## Bi2Mg8Te5 in P3m1, (11-20) surface
r2SCAN+rVV10 results
surface energy σ: 0.45 J m⁻²

## Sr7Sc6TiO18 in R-3, (14-50) surface
DFT (r2SCAN) results
surface energy σ: 1.27 J m⁻²

## Nb3Mn3ZnSi2(11-21) surface in P-62m, no. 189
DFT (r2SCAN) results
surface energy σ: 2.07 J m⁻²

## CrRuP(001) surface in Pnma, no. 62
DFT (r2SCAN) results
surface energy σ: 2.04 J m⁻²

## pyrite-type ruthenium(IV) oxide(100) surface
DFT (r2SCAN) results
surface energy σ: 1.75 J m⁻²

## ZnMnSn2N4(101) surface in I-4, no. 82
r2SCAN+rVV10 results
surface energy σ: 1.67 J m⁻²

## Li3Be2(PO4)F4(100) surface in I-4, no. 82
DFT (r2SCAN) results
surface energy σ: 0.59 J m⁻²

## VCr3Ru4Pt3Be3(001) surface in Pmm2, no. 25
DFT (r2SCAN) results
surface energy σ: 1.94 J m⁻²

## Mg2(CH2O2N)(BO3) in C2, (100) surface
r2SCAN+rVV10 results
surface energy σ: 0.56 J m⁻²

## CaFe15As32(001) surface in C2/m, no. 12
DFT (r2SCAN) results
surface energy σ: 0.89 J m⁻²

## Zr2Nb4Fe7 in R-3m, (01-15) surface
DFT (r2SCAN) results
surface energy σ: 2.56 J m⁻²

## MnRhB(001) surface in Pnma, no. 62
DFT (r2SCAN) results
surface energy σ: 2.03 J m⁻²